Calculated properties

r2SCAN predicts that Bi2SmO4Cl (P4/mmm, No. 123) has a distance to the next valence band of 0.42 eV.
r2SCAN gives Ir3Y7 (P63mc, No. 186) an absorption of a small sphere in water (400 to 700 nm) of 17 μm²/μm³ and an absorption of a small sphere in water (700 to 1350 nm) of 5.7 μm²/μm³.
r2SCAN predicts that nickel hydrogencyanamide (Pnnm, No. 58) has an electron mass (along c) of 2.0 m_e, an electron mass (along a) of 3.5 m_e and an electron mass (along b) of 8.0 m_e.
HSE06 gives VUF6 (Fm-3m, No. 225) a calculated band gap of 2.08 eV.
r2SCAN gives InPt4Pr (F-43m, No. 216) a colour CIELAB (L*) of 81, a colour CIELAB (a*) of -3, a colour CIELAB (b*) of 1 and a colour CIELAB (C*) of 3.
r2SCAN+rVV10 predicts that B2 dysprosium antimonide has a unscreened plasma energy of free electrons of 4.01 eV, a lowest plasmon of 15.40 eV, a sunlight absorbed by an opaque piece of 48 %, a daylight through a 10 nm film of 38 % and a mean interband ε2 from 800 to 2500 nm of 24.
r2SCAN gives AlZnON (Pca21, No. 29) a mean Bader charge (Zn) of 1.05 e, a mean Bader charge (Al) of 2.54 e, a mean Bader charge (O) of -1.75 e and a mean Bader charge (N) of -1.84 e.
r2SCAN with spin–orbit coupling gives InBeTlF4 (P21/m, No. 11) a valence spin splitting of 0.00 meV, a valence spin splitting coefficient α of 0.00 eV Å, a conduction spin splitting of 0.00 meV and a conduction spin splitting coefficient α of 0.00 eV Å.